DFT results

## InSi54As18 (P-3m1)
r²SCAN results
bulk modulus: 28 GPa

## ZnAl<sub>3</sub>SnAs<sub>5</sub> (C222)
r²SCAN results
bulk modulus: 69 GPa

## vanadium pentoxide (V<sub>2</sub>O<sub>5</sub>) (P4/nmm)
r2SCAN+U results
bulk modulus: 51 GPa
experiment: V2O5 (Pmmn): bulk modulus 50 GPa

## WMoO6 (P3)
r2SCAN+U results
bulk modulus: 49 GPa

## SrLu<sub>3</sub>Zr<sub>8</sub>N<sub>12</sub> (P2/m)
r²SCAN results
bulk modulus: 223 GPa

## Y5Ru3 (P4/ncc)
r²SCAN results
bulk modulus: 82 GPa

## Ge3I4Br2 (P-3m1)
r2SCAN+rVV10 results
bulk modulus: 19 GPa

## Ca2Ni3O8 (R-3m)
r2SCAN+U+rVV10 results
bulk modulus: 149 GPa

## Cd<sub>31</sub>TcTe<sub>24</sub>Se<sub>8</sub> (Cmm2)
r2SCAN+rVV10 results
bulk modulus: 45 GPa

## Nb<sub>7</sub>VN<sub>12</sub> (Pm)
r²SCAN results
bulk modulus: 316 GPa

## Ta<sub>7</sub>PtB<sub>8</sub> (Pmmn)
r²SCAN results
bulk modulus: 302 GPa

## ScCu2Si2 (I4/mmm)
r²SCAN results
bulk modulus: 132 GPa

## LaVO3 (Pnma)
r²SCAN results
bulk modulus: 178 GPa

## Rb2SrB3CN2 (C2)
GGA-PBEsol results
bulk modulus: 39 GPa

## Sc<sub>3</sub>Hg<sub>2</sub>N<sub>2</sub> (R-3m)
r²SCAN results
bulk modulus: 117 GPa

## Fe<sub>4</sub>SnSe<sub>9</sub> (P-1)
r2SCAN+rVV10 results
bulk modulus: 85 GPa